{"compound": "SrCuAl", "space_group": "P4/nmm", "method": "DFT (r2SCAN)", "L* value": 85, "CIELAB a*": 0.00, "b*": 8, "metric chroma C*_ab": 8}